According to r²SCAN+rVV10, GaS (R3m) (at 300 K) has a cutoff frequency for 50% of the phonon heat transport of 72 cm-1 and a cutoff frequency for 90% of the phonon heat transport of 133 cm-1.
According to r²SCAN+rVV10, Cu2 Ge1 Hg1 Se3 Te1 (Cm) (calculated at 300 K) has a cutoff frequency for 50% of the phonon heat transport of 22 cm-1 and a cutoff frequency for 90% of the phonon heat transport of 91 cm-1.
At the r2SCAN level, As1 Mg2 P3 Si2 (C2) (calculated at 600 K) shows a cutoff frequency for 50% of the phonon heat transport of 59 cm-1 and a cutoff frequency for 90% of the phonon heat transport of 160 cm-1.
According to r2SCAN, Lu1 O2 Rb1 (R-3m) (calculated at 300 K) has a cutoff frequency for 50% of the phonon heat transport of 85 cm-1 and a cutoff frequency for 90% of the phonon heat transport of 154 cm-1.